Computed values

CuMnNiO4 in P4322
functional: r2SCAN+U
calculated EP at the smallest direct gap: 0.12 eV
calculated optical absorption edge minus bandgap: 0.15 eV
birefringence at 589 nm: 0.306
refractive index n (λ = 589 nm): 2.89

corundum-type gallia, gap: G0W0, wavelength: 193, thickness: 500
functional: r²SCAN
calculated EP at the smallest direct gap: 4.58 eV

Li8O6Ta in P-1
functional: r²SCAN
calculated EP at the smallest direct gap: 0.00 eV

AlInS3 in P61
functional: r2SCAN+rVV10
calculated EP at the smallest direct gap: 1.02 eV